Computed values

Within transition-state theory on optB88-vdW//r2SCAN+rVV10, the reaction [C2H3O2]* + MoCl5 → Cl* + [C2H3O2]MoCl4 at a full inhibitor layer of acetic acid (bound by AcOH + NH2* → C2H3O2* + NH3; 4.3 per nm²), less one molecule per cell, on amorphous Si₃N₄ surface with 4.3 NH₂ nm⁻² and 4.3 NH nm⁻² (1.16 nm² supercell, gas pressure 10 Pa) (remark: not checked against measurements; its edge-sharing tetrahedra may be unusually reactive; one patch of a glass that a learned potential made; the slab has a lower form; with estimated vibrations) is found to have a decadic logarithm of the rate coefficient in s⁻¹ for reaction out of the adsorbed state at 400 °C of -3.0.
The reaction TiCl4 → TiCl3* + Cl* (with one of the surface's OH pulled off it and onto the Ti, so that the unit has no bond to the surface) on Cu₂O(100) surface bearing 5.6 bridging OH groups per nm², representing the native oxide of copper (1.43 nm² supercell, gas pressure 10 Pa) was studied in transition-state theory on HSE06-D3(BJ)//r2SCAN+rVV10 (remark: r2SCAN+rVV10 missed its lab check on sticking probabilities; includes a rearrangement of the surface), where its decadic logarithm of the rate coefficient in s⁻¹ for reaction out of the adsorbed state at 250 °C equals 12.6.
The reaction Ru(EtCp)* + H2 → RuH* + EtCpH on amorphous Ta₂O₅ (4.7 OH per nm²) with Ru(EtCp)2 chemisorbed at a surface O-H site as O-Ru(EtCp)* after loss of one ethylcyclopentadiene molecule (1.27 nm² supercell, gas pressure 10 Pa) was studied in transition-state theory on HSE06-D3(BJ)//r2SCAN+rVV10 (remark: not checked against measurements; a lower path may exist; one patch of a glass that a learned potential made; the adsorbed molecule has a nearly broken bond; the saddle covers only part of the step; the slab has a lower form; with estimated vibrations), where its decadic logarithm of the rate coefficient in s⁻¹ for reaction out of the adsorbed state at 250 °C equals -1.6.
Within transition-state theory on rev-vdW-DF2//r2SCAN+rVV10, the reaction [C5H9O2]* + HfCl4 → Cl* + [C5H9O2]HfCl3* at a full inhibitor layer of pivalic acid (bound by tBuCOOH → C5H9O2* + ½ H2; 3.8 per nm²) on clean (0001) surface of ruthenium (1.57 nm² supercell, gas pressure 10 Pa) (remark: not checked against measurements; from a constrained structure, not a true saddle; the top may be a constrained point on the way into the layer; with estimated vibrations) is found to have a decadic logarithm of the rate coefficient in s⁻¹ for reaction out of the adsorbed state at 250 °C of 1.6.
Within transition-state theory on HSE06-D3(BJ)//r2SCAN+rVV10, the reaction MoF6 → MoF5* + F* at a full inhibitor layer of (dimethylamino)trimethylsilane (bound by SiMe3(NMe2) + H* → SiC3H9* + C2H7N; 2.7 per nm²) on amorphous Al₂O₃ film surface with an areal OH density of 7.2/nm² (1.11 nm² supercell, gas pressure 10 Pa) (remark: not checked against measurements; one patch of a glass that a learned potential made; the slab has a lower form; with estimated vibrations) is found to have a decadic logarithm of the rate coefficient in s⁻¹ for reaction out of the adsorbed state at 400 °C of -8.0.
Within transition-state theory on rev-vdW-DF2//r2SCAN+rVV10, the reaction O-[C4H12NSi]* + MoCp2H2 → O-MoH(C5H5)2* + [C4H12NSi]H (MoCp2H2 = bis(cyclopentadienyl)dihydridomolybdenum) at a full inhibitor layer of bis(dimethylamino)dimethylsilane (bound by SiMe2(NMe2)2 + H* → SiC4H12N* + C2H7N; 2.1 per nm²), less one molecule per cell, on amorphous SiO2 with 4.1 OH per nm² (1.45 nm² cell, gas at 10 Pa) (remark: not checked against measurements; an unconfirmed saddle; one patch of a glass that a learned potential made; the reference layer relaxed to a lower form; the slab has a lower form; with estimated vibrations) is found to have a decadic logarithm of the rate coefficient in s⁻¹ for reaction out of the adsorbed state at 250 °C of -14.3.
The reaction O-H* + HfCl4 → O-HfCl3* + HCl at a full inhibitor layer of butanal (bound by butanal + H* → C4H9O*; 3.0 per nm²) on hydroxylated monoclinic ZrO2(-111), with 4.5 bridging OH per nm² (1.33 nm² cell, gas at 10 Pa) was studied in transition-state theory on HSE06-D3(BJ)//r2SCAN+rVV10 (remark: not checked against measurements; a lower path may exist; from a constrained structure, not a true saddle; the top may be a constrained point on the way into the layer; with estimated vibrations), where its decadic logarithm of the rate coefficient in s⁻¹ for reaction out of the adsorbed state at 250 °C equals -1.0.
The reaction HfCl4 → HfCl3* + Cl* at a full inhibitor layer of hexanethiol (bound by HexSH + OH* → C6H13S* + H2O; 4.2 per nm²), less one molecule per cell, on amorphous HfO₂ film surface with an areal OH density of 6.7/nm² (1.19 nm² supercell, gas pressure 10 Pa) was studied in transition-state theory on rev-vdW-DF2//r2SCAN+rVV10 (remark: not checked against measurements; an unconfirmed saddle; one patch of a glass that a learned potential made; with estimated vibrations), where its decadic logarithm of the rate coefficient in s⁻¹ for reaction out of the adsorbed state at 250 °C equals 2.5.
Within transition-state theory on rev-vdW-DF2//r2SCAN+rVV10, the reaction PhCOOH → C7H5O2* + H* (by C-H scission; PhCOOH = benzoic acid) on clean (110) surface of tungsten (1.13 nm² supercell, gas pressure 10 Pa) (remark: this method missed its lab check on sticking probabilities; with estimated vibrations) is found to have a decadic logarithm of the rate coefficient in s⁻¹ for reaction out of the adsorbed state at 250 °C of 5.5.
Within transition-state theory on optB88-vdW//r2SCAN+rVV10, the reaction [C2H3O2]* + Mo(PhEt)2 → [C2H3O2]Mo(PhEt)* + PhEt (Mo(PhEt)2 = bis(ethylbenzene)molybdenum) at a full inhibitor layer of acetic acid (bound by AcOH → C2H3O2* + ½ H2; 5.6 per nm²), less one molecule per cell, on bare TiN(100) slab (1.78 nm² supercell, gas pressure 10 Pa) (remark: not checked against measurements; from a constrained structure, not a true saddle; with estimated vibrations) is found to have a decadic logarithm of the rate coefficient in s⁻¹ for reaction out of the adsorbed state at 250 °C of -18.3.
Within transition-state theory on rev-vdW-DF2//r2SCAN+rVV10, the reaction B2H6 → B2H5* + H* (opening one of the surface's Si-Si bonds) on Si(100)-(2×1), with one H on each dimer atom (1.18 nm² cell, gas at 10 Pa) (remark: this method missed its lab check on sticking probabilities; a lower path may exist; with estimated vibrations) is found to have a decadic logarithm of the rate coefficient in s⁻¹ for reaction out of the adsorbed state at 250 °C of -13.8.
The reaction N-H* + Hf(NEtMe)4 → N-Hf(NEtMe)3* + HNEtMe (Hf(NEtMe)4 = tetrakis(ethylmethylamido)hafnium) on amorphous Si₂N₂O surface terminated with 1.7 NH₂, 3.4 OH and 3.4 NH groups per nm² (1.18 nm² supercell, gas pressure 10 Pa) was studied in transition-state theory on HSE06-D3(BJ)//r2SCAN+rVV10 (remark: r2SCAN+rVV10 missed its lab check on sticking probabilities; crowded by its periodic images; its edge-sharing tetrahedra may be unusually reactive; one patch of a glass that a learned potential made; the slab has a lower form; with estimated vibrations), where its decadic logarithm of the rate coefficient in s⁻¹ for reaction out of the adsorbed state at 250 °C equals 5.0.
Within transition-state theory on rev-vdW-DF2//r2SCAN+rVV10, the reaction [C2H2N3]* + HfCp(NMe2)3 → NMe2* + [C2H2N3]Hf(C5H5)(NMe2)2* (HfCp(NMe2)3 = (cyclopentadienyl)tris(dimethylamido)hafnium) at a full inhibitor layer of 1,2,4-triazole (bound by triazole → C2H2N3* + ½ H2; 5.4 per nm²) on bare Cu(111) (1.48 nm² cell, gas at 10 Pa) (remark: not checked against measurements; a structure isn't fully relaxed; from a constrained structure, not a true saddle; with estimated vibrations) is found to have a decadic logarithm of the rate coefficient in s⁻¹ for reaction out of the adsorbed state at 250 °C of -18.0.
The reaction O-H* + Hf(MeCp)2Me(OMe) → O-Hf(MeCp)2(OMe)* + CH4 (Hf(MeCp)2Me(OMe) = methoxo(methyl)bis(methylcyclopentadienyl)hafnium) on amorphous WO₃ slab with a surface OH density of 4.1 per nm², modeling the native oxide on tungsten (1.46 nm² supercell, gas pressure 10 Pa) was studied in transition-state theory on HSE06-D3(BJ)//r2SCAN+rVV10 (remark: r2SCAN+rVV10 missed its lab check on sticking probabilities; an approximate top, which may be no true saddle; one patch of a glass that a learned potential made), where its decadic logarithm of the rate coefficient in s⁻¹ for reaction out of the adsorbed state at 250 °C equals 11.5.
Within transition-state theory on optB88-vdW//r2SCAN+rVV10, the reaction Mo(PhEt)2 → Mo(PhEt)* + PhEt* (Mo(PhEt)2 = bis(ethylbenzene)molybdenum) at a full inhibitor layer of aniline (bound by aniline → C6H6N* + ½ H2; 2.6 per nm²) on clean (110) surface of molybdenum (1.54 nm² supercell, gas pressure 10 Pa) (remark: not checked against measurements; from a constrained structure, not a true saddle; its electronic state is in doubt; the inhibitors move aside, over an unknown barrier; with estimated vibrations) is found to have a decadic logarithm of the rate coefficient in s⁻¹ for reaction out of the adsorbed state at 250 °C of -44.2.